With r²SCAN, we obtain for CsKSe<sub>4</sub>Tl<sub>2</sub> (space group No. 79) a formation energy per atom of -0.80 eV per atom.

Calculations on BiGaMg<sub>2</sub>O<sub>6</sub> (space group No. 146) with PBEsol+D3(BJ) yield a formation energy per atom of -1.97 eV per atom.

With PBEsol, we obtain for Ca2ZnTe3 (space group Immm) a formation energy per atom of -1.06 eV per atom.

With rMS-RPBEl, we obtain for Cl<sub>5</sub>NbSTl<sub>2</sub> (space group No. 107) (remark: doubtful: it relaxed to a cell whose proportions differ from the given one's by over 8%) a formation energy per atom of -1.03 eV per atom.

Calculations on CdGeNa<sub>2</sub>Se<sub>3</sub>Te (space group No. 8) with PBEsol yield a formation energy per atom of -0.58 eV per atom.

With r²SCAN, we obtain for O<sub>4</sub>SiSn (space group No. 160) a formation energy per atom of -2.18 eV per atom.

With HSE06, we obtain for CaCl<sub>3</sub>In (space group No. 160) a formation energy per atom of -1.88 eV per atom.

With rev-vdW-DF2, we obtain for HfSe<sub>8</sub>Sn<sub>2</sub>W (space group No. 156) a formation energy per atom of -0.51 eV per atom.

Calculations on NbW3S4Se4 (space group Imm2) with r2SCAN+SOC (remark: doubtful: it includes the strain energy of another functional's geometry) yield a formation energy per atom of -0.82 eV per atom.

With PBEsol, we obtain for As<sub>3</sub>GaIn<sub>5</sub>Sb<sub>3</sub> (space group No. 25) a formation energy per atom of -0.12 eV per atom.

With PBEsol, we obtain for Br<sub>5</sub>ClGeRb<sub>2</sub> (space group No. 107) a formation energy per atom of -1.28 eV per atom.

With r²SCAN, we obtain for Co<sub>2</sub>InY<sub>2</sub> (space group No. 127) (remark: doubtful: it includes the strain energy of another functional's geometry) a formation energy per atom of -0.24 eV per atom.